We ran r²SCAN+U on Co2Mn3O8 (Pmn21, no. 31) and found that its formation energy is -1.72 eV/atom.
We ran DFT-PBE on Ca2YSbO6 (P21/c, no. 14) and found that its formation energy is -2.67 eV/atom.
When ordered Zr0.25Ti0.75Ni3 (Pnnm, no. 58) is calculated with DFT-r2SCAN, the formation energy is -0.45 eV/atom.
When Ba2Be4Al2O9 (P3, no. 143) is calculated with DFT-r2SCAN, the formation energy is -3.03 eV/atom.
When LaAlH6 (R-3m, no. 166) is calculated with DFT-r2SCAN, the formation energy is -0.43 eV/atom.
When Cu5BSe4 (I-42m, no. 121) is calculated with DFT-r2SCAN, the formation energy is -0.03 eV/atom.
We ran DFT-r2SCAN on Li6PdBr8 (Fm-3m) and found that its formation energy is -1.46 eV/atom.
We ran DFT-r2SCAN on NaV2Br2Cl4 (Pnn2) and found that its formation energy is -1.57 eV/atom.